Calculated properties

Crystal; Case; Method; Remark; Result
(CH3)2NNH2 adsorbed on the Ru(0001) surface precovered with 2.0 × 10^14 CH2CHCHCH2/cm²; in-plane cell area 1.02 nm²; RPBE//rev-vdW-DF2; the same calculation in rev-vdW-DF2 missed its lab check on clean surfaces; "adsorption energy, with more negative values meaning stronger binding 0.23 eV; ΔE_ads relative to the clean surface (positive = weaker adsorption) 0.72 eV"
CO on Al/Rh-terminated RhAl(110) with 4.0 preadsorbed Al(CH3) per nm²; in-plane cell area 1.01 nm²; RPBE//rev-vdW-DF2; the same calculation in rev-vdW-DF2 missed its lab check on clean surfaces; "adsorption energy, with more negative values meaning stronger binding -1.47 eV; ΔE_ads relative to the clean surface (positive = weaker adsorption) 0.05 eV"
Si2H6 precursor or reactant on an unpassivated monoclinic HfO2(001) surface; molecular adsorption, coverage 0.95 nm⁻²; rev-vdW-DF2//r2SCAN+rVV10; "not checked against measurements; the surface is metastable, as it has a lower form; at best metastable, as a reacted form is lower in r2SCAN+rVV10; a bond of the surface opens"; Ead (negative values indicate attraction to the surface) -1.32 eV
Ni(Me-amd)2 adsorbed on Ni/Si-terminated NiSi(111) precovered with 2.6 N(CH3)2 per nm²; 1.54 nm² cell, Me-amd: N,N'-dimethylacetamidinate; rev-vdW-DF2; "this method missed its lab check on clean surfaces; the surface itself rearranges; a bond is so stretched that an adsorbate may be little more than its pieces; the layer rearranges into a higher form than its reference, and a lower one may exist"; "adsorption energy, with more negative values meaning stronger binding -3.05 eV; ΔE_ads relative to the clean surface (positive = weaker adsorption) 1.82 eV"
CH3I adsorbed on Al-terminated Ni2Al3(10-11); -; rev-vdW-DF2; this method missed its lab check; "adsorption energy, with more negative values meaning stronger binding -0.67 eV; reaction energy to form it from the gases CH4, HI and H2 -0.01 eV"
cyclo[C(CH3)(SiH3)CHCHCHCH]* on Si-terminated HfSi(210) (b < c < a setting); -; RPBE//rev-vdW-DF2; the same calculation in rev-vdW-DF2 missed its lab check; "adsorption energy, with more negative values meaning stronger binding -0.56 eV; reaction energy to form it from the gases CH4, SiH4 and H2 6.95 eV"
HCHO* on hfac-precovered Rh(111) (1.3 hfac/nm²); 1.57 nm² cell, hfac: hexafluoroacetylacetonate; optB88-vdW//rev-vdW-DF2; the same calculation in rev-vdW-DF2 missed its lab check on clean surfaces; adsorption energy, with more negative values meaning stronger binding -1.21 eV
adsorbed CH3 on the Si-terminated tetragonal-phase MoSi2(112) slab with a preadsorbed PF3 coverage of 4.0 nm⁻²; in-plane cell area 1.24 nm²; RPBE//rev-vdW-DF2; "the same calculation in rev-vdW-DF2 missed its lab check on clean surfaces; the surface itself rearranges; the layer rearranges into a lower form than its reference; an adsorbed state may be short-lived; the layer has a lower arrangement that the search missed; the search may have missed a lower arrangement of the layer"; adsorption energy, with more negative values meaning stronger binding -2.30 eV
HI adsorbed on the (110) face of molybdenum already covered with 2.3 cyclopentadienyl ligands per square nanometer; in-plane cell area 1.75 nm²; optB88-vdW//rev-vdW-DF2; the same calculation in rev-vdW-DF2 missed its lab check on clean surfaces; adsorption energy, with more negative values meaning stronger binding -0.92 eV
SiMe3Cl adsorbed on bare β-Si3N4(10-10); coverage 0.76 per nm², intact; rev-vdW-DF2//r2SCAN+rVV10; "not checked against measurements; at best metastable, as a reacted form is lower in r2SCAN+rVV10"; Ead (negative values indicate attraction to the surface) -1.38 eV
SiH3CH3 adsorbed on the silicon-terminated (112) face of tetragonal WSi2 already covered with 18.5 tungsten atoms per square nanometer; in-plane cell area 1.24 nm²; optB88-vdW//rev-vdW-DF2; "the same calculation in rev-vdW-DF2 missed its lab check on clean surfaces; an adsorbed state may be short-lived; it may split as it lands; the layer is metastable"; adsorption energy, with more negative values meaning stronger binding -2.77 eV
CH2CHCHCH2 adsorbed on Ir(100); -; rev-vdW-DF2; this method missed its lab check; "adsorption energy, with more negative values meaning stronger binding -3.05 eV; formation energy w.r.t. CH4(g) + H2(g) 1.72 eV"
Hf(NMe2)4 adsorbed on bare tetragonal SrTiO3(001), SrO-ended; coverage 0.83 per nm², intact; r2SCAN+rVV10; "not checked against measurements; the real surface's reconstruction is left out"; Ead (negative values indicate attraction to the surface) -3.00 eV
Hf(NMe2)4 adsorbed on bare TiC(100); coverage 0.82 per nm², intact; r2SCAN+rVV10; this method missed its lab check; Ead (negative values indicate attraction to the surface) -2.66 eV
CO adsorbed on Al-terminated RuAl(100) precovered with 11.2 CO per nm²; in-plane cell area 1.07 nm²; rev-vdW-DF2; this method missed its lab check on clean surfaces; adsorption energy, with more negative values meaning stronger binding -0.07 eV
AlEt3 adsorbed on Si(111), with one Cl on each top Si atom; molecular adsorption, coverage 0.87 nm⁻²; RPBE-D3//r2SCAN+rVV10; "not checked against measurements; counts from the monomer, though the vapour can be largely dimers"; Ead (negative values indicate attraction to the surface) -0.47 eV